Relaxed structures from a DFT study of interstitial H in amorphous In-W-Zn oxide (In:W:Zn = 3:1:2)

They can include metastable forms and reference structures, such as a clean host or a free molecule. Learned potentials proposed many of the starting structures, and made any amorphous part.

A periodic cell (HIn30O95W10Zn20, charge +1), relaxed in r2SCAN:
156
Lattice="12.8307 0 0 0 12.8307 0 0 0 12.8307" pbc="T T T"
O 12.376 5.214 0.006
O 10.892 2.717 0.13
O 2.247 5.197 0.129
O 12.278 0.352 0.172
O 0.764 2.818 0.263
O 7.121 11.223 0.31
In 10.965 11.155 0.292
O 4.406 2.857 0.415
In 8.826 3.286 0.454
In 7.024 6.476 0.563
O 3.683 8.867 0.625
O 9.387 9.58 0.579
O 11.618 8.409 0.949
In 4.13 4.876 1.04
O 7.681 1.525 1.093
O 0.97 10.866 1.136
W 12.197 1.832 1.208
O 6.819 8.63 1.23
W 0.753 4.789 1.254
In 2.668 1.805 1.356
O 8.996 6.9 1.46
Zn 5.8 1.914 1.56
In 0.859 8.763 1.559
O 6.267 4.872 1.956
In 9.029 0.003 2.123
W 10.257 7.904 2.118
O 2.303 3.754 2.209
O 10.785 11.63 2.242
O 0.877 1.099 2.305
O 12.431 3.718 2.325
O 0.844 6.226 2.307
Zn 4.177 8.251 2.398
O 9.359 3.78 2.461
O 4.205 1.184 2.611
O 11.065 1.5 2.559
O 4.088 6.289 2.626
Zn 6.948 9.785 2.965
O 7.695 11.532 3.035
In 0.534 11.881 2.964
O 2.251 8.472 3.105
O 11.063 6.712 3.209
Zn 10.871 4.611 3.346
O 9.543 9.033 3.272
O 12.547 9.716 3.304
O 6.215 2.277 3.494
O 5.028 9.538 3.511
W 6.051 5.374 3.726
In 8.23 2.775 3.885
Zn 1.71 3.097 3.949
O 6.367 7.104 3.945
Zn 10.833 10.566 3.89
In 2.359 6.566 3.993
O 9.015 0.79 4.108
Zn 3.977 10.999 4.192
O 2.126 11.23 4.193
W 4.77 1.407 4.504
O 7.508 4.71 4.467
O 12.159 12.422 4.573
In 11.176 1.464 4.746
O 4.773 4.58 4.677
O 5.106 12.515 4.727
In 1.159 9.45 4.795
O 3.014 1.777 4.962
O 2.026 4.771 4.968
O 0.203 2.568 5.089
O 7.249 9.745 5.085
In 8.096 11.815 5.066
O 11.455 5.055 5.208
Zn 11.634 7.036 5.171
O 0.773 7.419 5.432
In 5.521 8.479 5.379
O 9.625 2.919 5.462
O 3.789 7.217 5.605
O 9.949 10.804 5.581
O 5.619 2.018 5.974
O 4.299 10.129 6.195
In 0.373 4.565 6.282
In 8.797 9.041 6.31
Zn 1.408 1.667 6.363
In 3.696 5.285 6.447
O 10.546 7.987 6.399
O 0.263 10.037 6.549
In 11.993 11.801 6.593
Zn 10.182 4.442 6.656
O 10.889 0.788 6.778
O 6.981 7.585 6.76
O 8.103 12.649 6.969
In 8.906 1.7 7.079
O 8.514 5.25 7.149
Zn 1.476 7.548 7.33
O 3.553 3.424 7.421
O 5.727 5.182 7.534
Zn 11.688 9.063 7.526
O 0.615 0.386 7.571
O 1.837 5.66 7.561
O 0.623 3.097 7.792
In 5.54 3.069 7.822
O 11.567 5.458 7.864
W 3.787 10.224 7.918
W 7.283 6.223 7.971
O 2.55 8.973 8.126
O 8.139 9.937 8.086
O 10.156 3.021 8.191
O 11.126 10.757 8.344
O 3.243 11.871 8.296
O 7.414 2.43 8.378
In 11.856 1.762 8.484
In 9.147 11.668 8.589
O 12.692 7.755 8.676
In 2.201 3.943 8.944
O 5.199 9.879 8.918
Zn 1.935 0.258 8.985
O 8.541 7.295 8.956
O 5.982 7.088 9.307
W 11.875 6.28 9.42
O 10.573 0.197 9.607
Zn 8.944 3.642 9.553
In 7.088 8.888 9.565
O 7.518 5.028 9.694
H 6.867 12.272 9.717
O 2.437 2.022 9.941
Zn 11.922 11.574 9.926
O 5.261 3.244 10.018
O 7.748 12.59 9.959
Zn 6.925 2.09 10.244
O 0.456 5.487 10.199
O 10.504 4.998 10.256
O 3.233 5.184 10.25
In 5.352 5.388 10.4
O 0.735 12.534 10.407
O 12.091 2.326 10.551
O 10.96 7.42 10.638
O 3.503 7.95 10.726
In 8.934 6.32 10.864
O 8.248 10.031 10.95
Zn 10.374 1.249 11.237
O 8.68 2.366 11.223
Zn 0.946 1.651 11.262
In 4.076 1.954 11.298
In 2.071 6.508 11.338
O 3.097 10.746 11.35
O 5.841 0.936 11.439
Zn 11.661 3.962 11.489
O 5.773 9.497 11.563
O 12.085 10.47 11.573
Zn 12.111 8.511 11.746
O 7.72 7.733 11.811
W 4.02 9.275 11.775
In 7.61 0.152 12.102
In 1.385 11.708 12.169
O 1.072 8.044 12.343
O 2.514 0.752 12.39
O 5.223 5.945 12.423
O 8.278 5.062 12.457
W 7.743 9.595 12.652
O 9.602 12.744 12.702

A periodic cell (HIn30O95W10Zn20, charge +1), relaxed in HSE06:
156
Lattice="12.8307 0 0 0 12.8307 0 0 0 12.8307" pbc="T T T"
O 12.401 5.194 0.014
O 2.258 5.215 0.123
O 12.291 0.329 0.24
O 10.914 2.709 0.164
O 0.777 2.796 0.261
O 7.268 11.242 0.336
In 10.867 11.245 0.252
O 4.42 2.857 0.406
In 8.846 3.254 0.453
O 9.411 9.502 0.522
In 7.043 6.436 0.581
O 3.643 8.909 0.678
O 7.647 1.495 1.026
In 4.128 4.876 1.04
O 11.646 8.367 0.986
W 12.2 1.83 1.226
W 0.778 4.763 1.244
O 1.124 10.93 1.171
In 2.691 1.808 1.342
O 6.842 8.637 1.254
O 8.988 6.891 1.493
In 0.869 8.854 1.525
Zn 5.794 1.912 1.573
O 6.248 4.871 1.969
W 10.263 7.888 2.12
In 8.758 12.773 2.087
O 2.321 3.745 2.185
O 10.482 11.64 2.17
O 0.938 1.117 2.323
O 12.459 3.695 2.322
O 0.847 6.154 2.324
Zn 4.123 8.233 2.434
O 9.36 3.731 2.46
O 4.2 1.195 2.627
O 11.145 1.489 2.595
O 4.074 6.267 2.644
Zn 6.896 9.75 2.998
In 0.699 11.934 3.01
O 2.184 8.436 3.095
O 7.457 11.566 3.113
O 11.053 6.698 3.218
O 12.578 9.852 3.242
Zn 10.884 4.596 3.321
O 9.595 9.037 3.254
O 6.223 2.248 3.503
O 4.99 9.477 3.577
W 6.037 5.353 3.735
Zn 10.853 10.688 3.836
In 8.229 2.75 3.887
Zn 1.656 3.074 3.915
O 8.99 0.764 4.047
In 2.332 6.544 3.996
O 6.361 7.066 3.979
Zn 4.023 10.976 4.276
O 2.169 11.191 4.271
W 4.754 1.422 4.516
O 7.489 4.679 4.453
O 12.16 12.395 4.531
In 11.145 1.423 4.743
O 4.769 4.558 4.683
In 1.115 9.435 4.761
O 5.063 12.547 4.781
O 3.003 1.785 4.96
O 2.002 4.748 4.954
O 0.175 2.54 5.099
O 7.252 9.691 5.084
In 8.084 11.805 5.068
O 11.457 5.024 5.217
Zn 11.624 7.002 5.178
O 0.765 7.423 5.422
In 5.526 8.428 5.416
O 9.594 2.869 5.469
O 9.929 10.813 5.54
O 3.776 7.183 5.607
O 5.584 2.047 5.974
In 0.368 4.531 6.277
In 8.821 9.035 6.259
O 4.383 10.105 6.28
Zn 1.414 1.665 6.352
In 3.675 5.258 6.427
O 10.551 7.991 6.383
O 0.26 10.039 6.514
Zn 10.167 4.425 6.633
In 12.04 11.813 6.581
O 10.897 0.765 6.76
O 6.97 7.571 6.81
O 8.112 12.655 6.95
In 8.893 1.699 7.108
O 8.509 5.258 7.138
Zn 1.49 7.532 7.318
O 3.568 3.439 7.445
O 1.82 5.637 7.534
Zn 11.696 9.069 7.505
O 0.635 0.384 7.569
O 5.732 5.19 7.552
O 0.63 3.093 7.798
In 5.548 3.086 7.833
O 11.538 5.468 7.892
W 7.29 6.198 7.993
O 8.201 9.921 8.042
W 3.818 10.203 7.973
O 2.584 8.955 8.136
O 10.171 3.007 8.165
O 11.167 10.768 8.326
O 3.254 11.839 8.324
O 7.387 2.411 8.388
In 11.868 1.754 8.464
In 9.202 11.658 8.51
O 12.694 7.757 8.66
In 2.205 3.953 8.941
Zn 1.945 0.249 9
O 8.543 7.276 8.976
O 5.205 9.87 9.002
O 6.003 7.099 9.331
W 11.866 6.31 9.418
O 10.613 0.204 9.536
In 7.125 8.896 9.495
H 6.928 12.466 9.488
Zn 9.036 3.688 9.553
O 7.531 5.016 9.686
O 2.45 2.039 9.946
Zn 11.931 11.575 9.942
O 7.804 12.499 9.883
O 5.231 3.331 10.041
O 3.184 5.242 10.226
O 0.433 5.53 10.204
Zn 6.937 2.327 10.315
O 10.504 5.02 10.283
In 5.286 5.461 10.405
O 0.747 12.541 10.433
O 12.085 2.328 10.537
O 10.958 7.436 10.627
O 3.547 7.939 10.816
In 8.914 6.312 10.881
O 8.196 9.964 10.949
Zn 10.359 1.253 11.161
O 8.716 2.44 11.196
O 5.88 0.981 11.323
Zn 0.951 1.673 11.258
In 4.094 1.962 11.289
In 2.042 6.54 11.352
O 3.09 10.739 11.368
Zn 11.664 3.959 11.493
O 12.052 10.502 11.623
O 5.754 9.547 11.701
Zn 12.073 8.54 11.776
W 4.017 9.295 11.839
O 7.713 7.699 11.859
In 7.589 0.093 11.958
In 1.414 11.751 12.192
O 1.058 8.081 12.338
O 2.561 0.766 12.382
O 5.245 5.92 12.443
O 8.302 5.041 12.481
O 9.579 12.79 12.526
W 7.75 9.557 12.665

A periodic cell (HIn30O95W10Zn20, charge +1), relaxed in r2SCAN:
156
Lattice="12.8307 0 0 0 12.8307 0 0 0 12.8307" pbc="T T T"
O 12.17 0.344 0.136
O 12.387 5.224 0.07
O 10.86 2.713 0.159
O 2.237 5.206 0.176
In 10.858 11.176 0.217
O 0.733 2.821 0.282
O 4.298 2.892 0.386
In 8.822 3.354 0.449
O 9.331 9.591 0.55
O 6.909 11.058 0.506
In 6.995 6.423 0.578
O 3.516 8.757 0.672
O 11.636 8.462 0.961
In 4.113 4.858 1.096
O 0.954 10.83 1.068
Zn 5.843 1.617 1.197
W 12.195 1.833 1.194
W 0.765 4.782 1.321
O 9.096 6.842 1.318
O 6.791 8.499 1.321
In 2.718 1.731 1.408
O 7.826 1.801 1.52
In 0.929 8.739 1.528
O 6.242 4.899 1.998
In 9.055 0.08 2.119
W 10.291 7.844 2.081
O 0.852 1.015 2.231
O 2.3 3.717 2.23
O 10.867 11.645 2.215
O 0.875 6.248 2.349
O 4.397 1.021 2.413
O 12.437 3.704 2.355
O 9.432 3.978 2.419
Zn 4.176 8.237 2.428
O 11.057 1.508 2.57
O 4.047 6.302 2.679
In 0.274 11.825 2.801
Zn 6.959 9.777 3.035
O 7.892 11.432 3
O 11.1 6.73 3.23
O 2.222 8.585 3.19
O 9.441 8.931 3.199
O 12.497 9.774 3.346
Zn 10.918 4.653 3.399
O 5.022 9.54 3.522
O 6.197 2.302 3.655
In 8.289 2.767 3.653
Zn 10.631 10.414 3.74
W 6.067 5.355 3.789
Zn 1.855 3.124 4.045
O 9.014 0.8 4.147
In 2.333 6.647 4.065
O 6.376 7.083 4.051
Zn 3.961 11.012 4.188
O 2.091 11.444 4.285
W 4.88 1.286 4.406
O 7.527 4.644 4.465
O 5.354 12.389 4.542
O 3.03 1.565 4.573
O 4.789 4.586 4.749
O 12.435 12.64 4.652
In 11.285 1.631 4.752
In 1.096 9.57 4.856
O 2.051 4.824 5.007
In 7.997 11.87 5.029
O 0.301 2.578 5.083
O 7.237 9.778 5.133
Zn 1.518 0.348 5.251
O 9.68 3 5.347
O 11.526 5.095 5.256
Zn 11.652 7.06 5.276
In 5.495 8.501 5.418
O 0.765 7.541 5.485
O 9.913 10.848 5.458
O 3.774 7.243 5.669
O 5.337 1.763 6.08
O 4.25 10.166 6.192
In 0.409 4.373 6.308
O 10.548 8.117 6.411
In 8.75 9.095 6.429
In 3.684 5.304 6.494
In 11.593 11.761 6.458
Zn 10.146 4.544 6.609
O 0.163 10.231 6.571
O 10.995 0.905 6.823
O 6.916 7.672 6.847
In 8.902 1.792 6.932
O 8.178 12.71 6.907
O 8.511 5.39 7.136
O 1.145 0.6 7.165
H 0.97 1.568 7.158
Zn 1.428 7.486 7.378
O 3.554 3.472 7.473
O 5.743 5.155 7.532
O 1.782 5.61 7.589
Zn 11.704 9.137 7.614
In 5.508 2.987 7.819
O 11.498 5.563 7.894
W 3.742 10.188 7.929
O 0.467 3.096 7.991
W 7.217 6.25 7.996
O 10.075 3.142 8.124
O 2.463 8.975 8.088
O 8.055 10.011 8.163
O 7.441 2.508 8.25
O 10.938 10.829 8.329
O 3.228 11.814 8.381
In 11.67 1.911 8.628
O 12.673 7.817 8.73
In 8.901 11.815 8.708
Zn 1.995 0.359 8.898
O 5.128 9.771 8.932
In 2.167 3.902 8.971
O 8.486 7.363 9.008
O 5.934 7.047 9.36
Zn 8.882 3.677 9.532
W 11.858 6.309 9.454
In 7.015 8.898 9.62
O 10.491 0.276 9.659
O 7.496 5.056 9.684
Zn 11.853 11.643 9.842
O 7.511 0.009 9.881
O 2.5 2 9.966
O 5.395 3.032 10.057
Zn 7.073 1.9 10.179
O 0.454 5.499 10.206
O 10.52 5.037 10.297
O 3.268 5.078 10.292
O 0.702 12.574 10.254
In 5.38 5.274 10.442
O 12.078 2.354 10.644
O 10.932 7.472 10.659
O 3.418 7.904 10.698
In 8.925 6.355 10.853
O 7.987 10.229 11.047
Zn 0.968 1.676 11.242
O 8.711 2.518 11.197
Zn 10.23 1.267 11.324
In 2.064 6.428 11.345
In 4.135 1.88 11.35
O 3.001 10.687 11.379
O 12.044 10.53 11.519
Zn 11.648 3.995 11.556
Zn 12.132 8.557 11.723
O 5.628 9.401 11.67
O 7.684 7.782 11.798
W 3.875 9.194 11.82
In 7.431 12.433 11.848
O 5.887 0.963 12.12
In 1.284 11.73 12.082
O 1.067 8.033 12.315
O 2.45 0.728 12.385
O 8.209 5.088 12.397
O 5.2 5.919 12.439
O 9.381 12.687 12.725
W 7.637 9.504 12.758

A periodic cell (HIn30O95W10Zn20, charge +1), relaxed in HSE06:
156
Lattice="12.8307 0 0 0 12.8307 0 0 0 12.8307" pbc="T T T"
O 12.156 0.36 0.133
O 12.42 5.219 0.069
O 10.858 2.712 0.16
O 2.253 5.217 0.182
In 10.821 11.203 0.2
O 0.73 2.82 0.272
O 4.301 2.896 0.368
In 8.833 3.354 0.46
O 9.318 9.596 0.513
O 6.914 11.043 0.5
In 7.009 6.407 0.564
O 3.49 8.765 0.694
O 11.633 8.449 0.977
In 4.123 4.857 1.082
O 0.971 10.857 1.067
Zn 5.846 1.611 1.165
W 12.197 1.839 1.185
W 0.781 4.76 1.314
O 9.101 6.847 1.33
O 6.805 8.486 1.319
In 2.736 1.726 1.406
O 7.819 1.812 1.519
In 0.929 8.779 1.507
O 6.233 4.912 1.996
In 9.02 0.076 2.102
W 10.299 7.831 2.086
O 0.865 1.008 2.197
O 2.3 3.694 2.21
O 10.844 11.664 2.188
O 12.442 3.693 2.333
O 4.422 1.072 2.42
O 9.442 3.952 2.431
O 0.879 6.187 2.368
Zn 4.152 8.221 2.445
O 11.102 1.512 2.57
O 4.049 6.282 2.685
In 0.261 11.848 2.788
O 7.865 11.451 3.011
Zn 6.94 9.788 3.052
O 11.096 6.728 3.239
O 2.183 8.558 3.175
O 9.463 8.938 3.175
O 12.5 9.811 3.32
Zn 10.936 4.649 3.395
O 5.012 9.514 3.545
O 6.239 2.246 3.745
In 8.3 2.759 3.66
Zn 10.634 10.434 3.717
W 6.06 5.363 3.781
Zn 1.843 3.114 4.036
O 9.05 0.795 4.113
In 2.321 6.639 4.064
O 6.376 7.076 4.062
Zn 3.954 10.986 4.21
O 2.086 11.411 4.298
W 4.872 1.278 4.428
O 7.518 4.649 4.428
O 5.309 12.388 4.546
O 3.02 1.555 4.551
O 12.442 12.646 4.646
O 4.807 4.579 4.749
In 11.284 1.625 4.754
In 1.063 9.568 4.837
O 2.051 4.82 4.999
In 8.045 11.872 5.024
O 0.271 2.604 5.07
O 7.249 9.777 5.141
Zn 1.539 0.311 5.261
O 11.523 5.093 5.276
Zn 11.645 7.054 5.297
O 9.665 2.978 5.36
In 5.506 8.485 5.427
O 9.929 10.854 5.446
O 0.763 7.554 5.482
O 3.782 7.224 5.651
O 5.26 1.726 6.115
O 4.295 10.144 6.234
In 0.413 4.366 6.296
O 10.534 8.134 6.408
In 8.746 9.096 6.426
In 3.677 5.298 6.474
O 0.145 10.239 6.546
In 11.591 11.771 6.45
Zn 10.132 4.543 6.609
O 11.013 0.911 6.826
O 6.911 7.671 6.867
O 8.214 12.716 6.891
In 8.909 1.798 6.952
O 8.495 5.4 7.142
O 1.177 0.609 7.166
H 0.986 1.569 7.16
Zn 1.43 7.485 7.378
O 3.569 3.501 7.484
O 5.748 5.157 7.541
O 1.777 5.603 7.568
Zn 11.694 9.155 7.609
In 5.506 2.986 7.818
O 11.474 5.579 7.915
O 0.473 3.103 7.983
W 7.208 6.244 8.005
W 3.769 10.177 7.954
O 10.069 3.142 8.13
O 2.494 8.97 8.093
O 7.429 2.499 8.241
O 8.085 10.014 8.16
O 10.948 10.856 8.323
O 3.244 11.794 8.385
In 11.671 1.933 8.624
O 12.665 7.823 8.718
In 8.919 11.822 8.691
Zn 2.012 0.353 8.903
In 2.171 3.909 8.959
O 8.476 7.358 9.016
O 5.138 9.776 8.973
O 5.936 7.049 9.363
Zn 8.885 3.689 9.545
W 11.851 6.33 9.453
In 7.034 8.895 9.593
O 10.501 0.289 9.651
O 7.489 5.064 9.685
O 7.546 0.006 9.875
Zn 11.857 11.657 9.855
O 2.507 2.011 9.965
O 5.388 3.039 10.049
Zn 7.072 1.895 10.178
O 0.444 5.537 10.2
O 3.248 5.092 10.283
O 10.521 5.059 10.309
O 0.723 12.568 10.27
In 5.356 5.283 10.427
O 12.085 2.367 10.626
O 10.932 7.485 10.645
O 3.407 7.901 10.742
In 8.92 6.355 10.85
O 7.928 10.207 11.042
Zn 0.97 1.683 11.233
O 8.703 2.53 11.197
Zn 10.206 1.272 11.31
In 4.137 1.894 11.343
In 2.045 6.428 11.356
O 3.005 10.684 11.406
O 12.016 10.544 11.534
Zn 11.645 3.999 11.555
Zn 12.12 8.576 11.728
O 5.603 9.38 11.736
O 7.691 7.772 11.807
In 7.402 12.391 11.818
W 3.861 9.191 11.851
O 5.881 0.944 12.086
In 1.309 11.755 12.094
O 1.052 8.036 12.325
O 2.469 0.738 12.388
O 8.25 5.091 12.412
O 5.228 5.885 12.43
O 9.339 12.685 12.717
W 7.623 9.484 12.762

A periodic cell (HIn30O95W10Zn20, charge +1), relaxed in r2SCAN:
156
Lattice="12.8307 0 0 0 12.8307 0 0 0 12.8307" pbc="T T T"
O 12.247 0.262 0.149
O 2.315 5.188 0.132
In 10.854 11.202 0.239
O 0.845 2.763 0.257
O 4.499 2.792 0.388
In 8.973 3.295 0.43
O 6.937 11.053 0.419
In 7.055 6.342 0.605
O 3.573 8.705 0.618
O 9.257 9.521 0.622
O 11.564 8.46 0.94
W 12.229 1.786 1.12
In 4.156 4.808 1.07
W 0.796 4.763 1.232
O 1.075 10.845 1.165
O 6.687 8.48 1.315
In 2.728 1.773 1.351
O 7.796 1.826 1.476
In 0.836 8.752 1.548
Zn 5.855 1.947 1.639
O 8.94 6.941 1.558
O 6.241 4.798 1.994
In 8.846 12.826 1.998
O 0.911 1.048 2.245
O 2.378 3.735 2.188
W 10.236 7.953 2.152
O 10.582 11.631 2.177
O 12.494 3.707 2.3
O 0.869 6.204 2.285
O 9.485 3.895 2.414
Zn 4.138 8.182 2.387
O 11.089 1.515 2.461
O 4.255 1.155 2.606
O 4.101 6.237 2.67
Zn 6.835 9.827 3.042
O 7.529 11.576 3.012
In 0.602 11.883 2.966
O 2.211 8.455 3.121
O 11.103 6.782 3.212
Zn 10.957 4.652 3.333
O 9.544 9.075 3.324
O 12.516 9.771 3.275
O 4.952 9.487 3.501
O 6.177 2.301 3.667
In 8.295 2.747 3.687
W 6.07 5.326 3.781
Zn 1.667 3.09 3.888
Zn 10.819 10.705 3.893
O 9.048 0.764 4.029
In 2.352 6.552 3.999
O 6.393 7.057 3.984
Zn 3.956 10.977 4.219
O 2.109 11.218 4.266
O 7.566 4.663 4.426
W 4.758 1.366 4.543
O 12.103 12.381 4.52
In 11.151 1.458 4.677
O 5.116 12.463 4.706
O 4.836 4.606 4.834
In 1.099 9.437 4.785
O 2.973 1.764 4.889
O 2.033 4.753 4.949
O 0.159 2.549 4.983
In 8.037 11.88 4.995
O 7.153 9.736 5.079
O 11.429 5.104 5.201
Zn 11.598 7.089 5.182
O 9.612 2.924 5.401
O 0.733 7.418 5.438
In 5.46 8.419 5.357
O 3.749 7.191 5.644
O 9.836 10.836 5.574
O 5.427 1.872 6.129
In 0.365 4.641 6.228
In 8.749 9.054 6.203
O 4.312 10.084 6.191
Zn 1.449 1.716 6.273
O 10.483 8.013 6.402
In 3.615 5.274 6.528
O 0.191 10.065 6.525
Zn 10.166 4.455 6.618
In 12.122 11.92 6.612
O 10.927 0.827 6.778
O 6.959 7.52 6.752
O 8.022 12.726 6.876
In 8.957 1.723 7.047
O 8.317 4.996 7.246
Zn 1.402 7.567 7.354
O 0.726 0.421 7.523
O 3.467 3.446 7.503
H 7.936 4.104 7.487
Zn 11.567 9.19 7.5
O 0.669 3.107 7.579
O 1.761 5.687 7.583
O 5.675 5.152 7.719
O 11.517 5.525 7.843
In 5.419 2.986 7.91
W 3.806 10.173 7.912
W 7.129 6.317 8.111
O 2.511 8.984 8.11
O 8.154 9.877 8.063
O 7.456 2.639 8.226
O 10.192 3.073 8.179
O 11.098 10.927 8.349
O 3.311 11.826 8.262
In 9.104 11.675 8.361
In 11.981 1.919 8.477
O 12.583 7.888 8.616
Zn 2.033 0.242 8.939
O 8.55 7.243 8.926
O 5.204 9.793 8.933
In 2.03 3.83 9.054
W 11.834 6.389 9.377
O 5.961 7.111 9.364
Zn 9.038 3.729 9.602
In 7.099 8.966 9.61
O 8.335 0.126 9.806
O 11.11 0.547 9.775
O 7.502 5.08 9.803
O 2.708 1.873 9.853
Zn 11.993 11.674 9.954
Zn 7.119 1.927 10.149
O 5.401 3.098 10.071
O 0.463 5.715 10.132
O 0.136 2.935 10.213
O 10.569 5.03 10.27
O 3.228 5.085 10.258
O 0.885 12.512 10.416
In 5.342 5.208 10.453
O 10.896 7.496 10.619
O 3.432 7.893 10.651
In 8.986 6.325 10.898
Zn 9.831 1.01 11.032
O 8.009 10.203 11.023
Zn 1.151 1.626 11.194
O 8.713 2.579 11.202
O 5.994 0.734 11.309
In 4.233 1.77 11.304
In 2.062 6.46 11.344
Zn 11.825 3.922 11.387
O 3.095 10.681 11.376
In 7.462 12.206 11.541
O 5.688 9.344 11.629
O 12.02 10.498 11.566
Zn 12.097 8.542 11.745
O 7.726 7.768 11.77
W 3.929 9.163 11.782
In 1.409 11.705 12.206
O 1.049 8.046 12.332
O 2.61 0.701 12.398
O 5.272 5.884 12.435
O 8.419 5.118 12.511
O 9.303 12.628 12.622
O 11.026 2.72 12.816
O 12.469 5.204 12.783
W 7.585 9.426 12.815

A periodic cell (HIn30O95W10Zn20, charge +1), relaxed in HSE06:
156
Lattice="12.8307 0 0 0 12.8307 0 0 0 12.8307" pbc="T T T"
O 11.034 2.723 0.007
O 2.325 5.207 0.143
O 12.243 0.274 0.178
In 10.819 11.247 0.229
O 0.853 2.753 0.259
O 4.507 2.797 0.383
In 8.98 3.286 0.431
O 6.961 11.043 0.38
In 7.069 6.326 0.598
O 3.569 8.711 0.622
O 9.25 9.5 0.593
O 11.56 8.436 0.963
W 12.235 1.794 1.131
In 4.161 4.815 1.062
W 0.816 4.744 1.235
O 1.12 10.88 1.165
O 6.699 8.49 1.312
In 2.744 1.781 1.351
O 7.785 1.832 1.459
In 0.826 8.806 1.526
O 8.925 6.936 1.573
Zn 5.851 1.968 1.662
O 6.225 4.807 1.998
In 8.764 12.815 1.974
O 0.942 1.048 2.238
O 2.385 3.728 2.175
W 10.227 7.936 2.15
O 10.487 11.643 2.151
O 12.508 3.69 2.293
O 0.87 6.146 2.311
O 9.489 3.863 2.42
Zn 4.102 8.175 2.399
O 11.142 1.51 2.485
O 4.254 1.188 2.624
O 4.093 6.225 2.679
Zn 6.806 9.825 3.041
O 7.46 11.597 3.022
In 0.651 11.91 2.983
O 2.163 8.434 3.1
O 11.083 6.774 3.216
O 12.532 9.838 3.241
Zn 10.966 4.645 3.325
O 9.567 9.07 3.304
O 4.929 9.464 3.521
O 6.192 2.275 3.697
In 8.3 2.738 3.693
W 6.056 5.321 3.781
Zn 1.658 3.089 3.883
Zn 10.827 10.75 3.864
O 9.047 0.761 3.994
In 2.337 6.553 4
O 6.387 7.037 3.997
Zn 3.963 10.966 4.248
O 2.115 11.192 4.276
O 7.545 4.651 4.407
O 12.12 12.391 4.521
W 4.751 1.378 4.559
In 11.147 1.448 4.685
O 5.078 12.484 4.724
O 4.835 4.599 4.833
In 1.066 9.44 4.765
O 2.973 1.777 4.889
O 2.018 4.758 4.945
O 0.15 2.543 4.99
In 8.049 11.889 4.971
O 7.149 9.705 5.062
O 11.438 5.093 5.215
Zn 11.591 7.074 5.194
O 9.604 2.898 5.407
O 0.729 7.441 5.429
In 5.461 8.398 5.358
O 9.811 10.838 5.536
O 3.752 7.171 5.632
O 5.393 1.875 6.146
In 0.367 4.624 6.23
In 8.751 9.057 6.16
O 4.354 10.066 6.224
Zn 1.442 1.715 6.271
O 10.477 8.037 6.386
In 3.593 5.265 6.512
O 0.174 10.083 6.5
Zn 10.159 4.448 6.616
In 12.156 11.945 6.619
O 10.94 0.83 6.785
O 6.938 7.5 6.774
O 8.043 12.733 6.845
In 8.966 1.721 7.061
O 8.314 4.996 7.256
Zn 1.392 7.565 7.353
O 0.746 0.423 7.536
O 3.481 3.475 7.527
H 7.936 4.109 7.495
Zn 11.559 9.216 7.491
O 0.678 3.108 7.583
O 1.748 5.683 7.564
O 5.686 5.147 7.723
In 5.424 2.996 7.918
O 11.501 5.535 7.863
W 3.826 10.159 7.928
O 8.159 9.864 8.021
W 7.115 6.305 8.122
O 2.531 8.98 8.102
O 7.452 2.625 8.223
O 10.196 3.065 8.178
O 11.1 10.968 8.339
In 9.1 11.651 8.307
O 3.324 11.802 8.267
In 11.993 1.939 8.483
O 12.56 7.895 8.607
O 8.527 7.242 8.938
Zn 2.05 0.229 8.957
O 5.209 9.785 8.958
In 2.04 3.826 9.063
W 11.823 6.407 9.377
O 5.956 7.101 9.368
Zn 9.056 3.737 9.608
In 7.117 8.953 9.563
O 8.39 0.085 9.777
O 11.198 0.61 9.838
O 7.499 5.079 9.802
O 2.725 1.87 9.866
Zn 11.992 11.694 9.979
Zn 7.125 1.939 10.143
O 5.395 3.115 10.073
O 0.449 5.763 10.135
O 0.175 2.973 10.207
O 10.573 5.038 10.282
O 3.209 5.102 10.264
In 5.321 5.214 10.454
O 0.916 12.495 10.45
O 10.883 7.495 10.608
O 3.412 7.9 10.68
In 8.977 6.314 10.897
Zn 9.823 1 11.014
O 7.975 10.17 10.994
O 5.994 0.698 11.219
Zn 1.155 1.632 11.188
O 8.714 2.576 11.195
In 4.258 1.768 11.301
Zn 11.844 3.929 11.393
In 2.041 6.469 11.36
O 3.14 10.687 11.399
In 7.46 12.177 11.482
O 11.943 10.502 11.571
O 5.686 9.304 11.662
O 7.738 7.747 11.789
Zn 12.066 8.559 11.756
W 3.937 9.157 11.798
In 1.489 11.74 12.23
O 1.025 8.056 12.343
O 2.655 0.715 12.409
O 5.294 5.862 12.436
O 8.439 5.109 12.519
O 9.263 12.634 12.599
O 12.498 5.197 12.796
W 7.583 9.407 12.803
